{"formula": "S atom at a Σ9 [1-10] asymmetric tilt boundary with (111)/(-1-15) boundary planes in fcc Cu", "case": "solute concentration at the boundary of 1 atom/1.00 nm²", "xc": "DFT (r2SCAN)", "remark": "not checked against measurements", "free-surface segregation energy from a substitutional site in bulk Cu (negative if bound) (solute left where the cleavage finds it) [eV]": -2.14}